First-principles data

According to HSE06 with independent particles, Hg<sub>5</sub>CdS<sub>6</sub> in C2 (wavelength: 193) has an optical absorption coefficient at 193 nm (HSE06 bands) of 113.60 per μm and an electronic contribution to the relative permittivity from HSE06 bands at the independent-particle level of 5.80.
According to r²SCAN, CsB<sub>2</sub>AsO<sub>6</sub> in Pna2<sub>1</sub> has a ρ of 3.46 g cm⁻³, a formation energy with respect to competing phases of 11 meV/atom and a cohesive energy per atom of 5.42 eV/atom.